First-principles data

| Crystal | Symmetry | Theory | Result |
|---|---|---|---|
| tetragonal Sr3Cu2O6 | I4/mmm, #139 | r2SCAN meta-GGA | electrons per atom (filled shells, Cu 3d) 9.0; band centre from the Fermi level (filled shells, Cu 3d) -3.68 eV; electrons per atom (filled shells, O 2p) 5.2; band centre from the Fermi level (filled shells, O 2p) -2.47 eV |
| Ba3CaBi2O9 | P-3m1 | r2SCAN meta-GGA | mean Bader basin volume (Ba) 23.9 Å³; mean Bader basin volume (Ca) 10.6 Å³; mean Bader basin volume (Bi) 12.1 Å³; mean Bader basin volume (O) 14.6 Å³ |